1. Si$_{0.5}$Ge$_{0.5}$(100)-p(2×2) (clean, asymmetric-dimer model), C atom (in C8H13Pt; bonded to 3 H and Pt; C-Pt 2.06 Å) of reacted Pt(MeCp)Me3 (split into C8H13Pt (on Ge and Si) and CH3 (on Si)), θ = 0.82 nm⁻²: r2SCAN ΔSCF on r2SCAN+rVV10 geometries (remark: not checked against measurements; one random arrangement of the alloy; other products may be lower) core-level C 1s binding-energy shift (relative to C bonded to 3 H and Pt in gaseous Pt(MeCp)Me3) -0.21 eV, initial-state part of the C 1s shift (relative to C bonded to 3 H and Pt in gaseous Pt(MeCp)Me3) 1.61 eV, final-state (screening) part of the C 1s shift (relative to C bonded to 3 H and Pt in gaseous Pt(MeCp)Me3) -1.82 eV
2. cobalt disilicide (No. 225), phosphorus diffusing interstitially, host Co pushed off its site and replaced by P in the relaxed initial state: r2SCAN+rVV10 + harmonic transition-state theory on rescaled r2SCAN geometries and vibrations (remark: not checked against measurements; most of the impurity would be trapped at vacancies, so a measured diffusivity would be lower; reaching this path from the most stable site may cost more) log₁₀[D(100 °C)/(m² s⁻¹)] -45.0, log₁₀[D(400 °C)/(m² s⁻¹)] -27.8, log₁₀[D(800 °C)/(m² s⁻¹)] -19.9, activation energy for diffusion from the Arrhenius slope at 400 °C 2.85 eV, log10 of the diffusion pre-exponential factor D$_{0}$ (m²/s) at 400 °C -6.5